Computed values

Crystal	Space group	Case	Theory	Result	observed
Ti2ZrScP2	I4mm	-	r2SCAN-L	density of electronic states g(E) within roughly 0.2 eV on either side of the Fermi level 0.733 states/eV per atom	-
TiNbSi2	Amm2	-	hybrid DFT (HSE06)	density of electronic states g(E) within roughly 0.2 eV on either side of the Fermi level 0.446 states/eV per atom; ⟨v_F⟩ 4.763 10⁵ m/s; arithmetic mean of the Voigt and Reuss shear moduli 103.6 GPa; polycrystalline Young's modulus (Hill) 261.5 GPa; ν (Hill average) 0.262; polycrystalline longitudinal sound velocity 7.642 km s⁻¹	-
AlMn	Pm-3m	(111) biaxial strain, ε = +1%	r2SCAN+SOC	density of electronic states g(E) within roughly 0.2 eV on either side of the Fermi level 0.520 states/eV per atom; largest local magnetic moment (spin contribution) 3.394 μB; maximum magnitude of the site-projected orbital moment 0.011 μB	unstrained AlMn (τ, P4/mmm): ordered moment 1.94 μB (for Mn)
La4Ga4SeS	C2/m	-	DFT (PBEsol)	density of electronic states g(E) within roughly 0.2 eV on either side of the Fermi level 0.343 states/eV per atom; arithmetic mean of the Voigt and Reuss shear moduli 51.77 GPa; polycrystalline Young's modulus (Hill) 126.4 GPa; ν (Hill average) 0.221; polycrystalline longitudinal sound velocity 4.723 km s⁻¹; S-wave velocity of the polycrystalline material 2.826 km s⁻¹	-